Calculated properties

TiCu3O4 in Cm, Zn substituting for Cu (3-fold site), 1 in 9 by HSE (remark: doubtful: the average over energy may be far from the value at the Fermi level itself, and can even change the other way) → near-Fermi-level density of states (DOS, window half-width ≈ 0.4 eV) 0.119 states/eV per atom
ScGa2Al3N6 in P3m1, O at the N position (site 4 of 6), substitution level 1/18 by r²SCAN → substitution energy E_sub -0.58 eV
Sr2CaZn9 in C2/m, neutral vacant Sr site, supercell size: 36 atoms, reference: pure elements by r2SCAN+rVV10 → ΔEf 1.53 eV
MgCd2Cl6, neutral Cl vacancy (next to 1 Cd and 2 Mg) in a sheet, 27-atom cell, from the pure elements by r²SCAN → ΔEf 3.93 eV